Simulation summary

compound & space group & case & method & remark & surface energy [J/m²] \\
\hline
Al2Te3 & Cc & (100) surface & r2SCAN+rVV10 & - & 0.5 \\
monoclinic SrLaMgTaO$_{6}$ & P2$_{1}$ & (111) surface & r2SCAN meta-GGA & - & 1.4 \\
orthorhombic perovskite yttrium scandate & - & (010) surface & r2SCAN meta-GGA & - & 1.4 \\
Li2HgGaAlS5 & C2 & (111) surface & r2SCAN meta-GGA & - & 0.5 \\
orthorhombic radium carbonate & Pnma & (201) surface & r2SCAN+rVV10 & - & 0.6 \\
monoclinic BeB$_{10}$C$_{4}$ & C2 & (201) surface & r2SCAN meta-GGA & - & 2.8 \\
cubic In$_{4}$GeS$_{4}$ & Pa$\bar{3}$ & (100) surface & r2SCAN meta-GGA & - & 0.6 \\
cubic MgTaOsIr & F$\bar{4}$3m & (111) surface & r2SCAN meta-GGA & may be polar & 3.2 \\
monoclinic NiAl$_{4}$GeO$_{9}$ & Cc & (100) surface & r2SCAN+U & may be polar & 1.8 \\
orthorhombic Co$_{13}$Ni$_{3}$ & Amm2 & (001) surface & r2SCAN meta-GGA & - & 2.4 \\
tetragonal CsAl$_{2}$SbTe$_{2}$ & P$\bar{4}$m2 & (114) surface & r2SCAN+rVV10 & - & 0.5 \\
orthorhombic NaWO$_{3}$ & Pnma & (120) surface & r2SCAN meta-GGA & perhaps lowered by a distortion & 1.4 \\
tau-boride Ti$_{3}$Ni$_{20}$B$_{6}$ & - & (110) surface, non-spin-polarized & r2SCAN meta-GGA & - & 2.7 \\
tetragonal TaNi$_{2}$Ru & P4/mmm & (221) surface, non-spin-polarized & DFT (PBEsol) & - & 3.0 \\
orthorhombic Ca$_{4}$SnSe$_{2}$S$_{3}$ & Cmcm & (010) surface & r2SCAN meta-GGA & - & 0.1 \\
monoclinic strontium monogermanide & P2$_{1}$/c & (10$\bar{4}$) surface & r2SCAN meta-GGA & - & 0.6 \\